We ran DFT-PBEsol on Mo12SnPb3 [Fm-3, No. 202] and found that its volume is 16.6 Å³ per atom.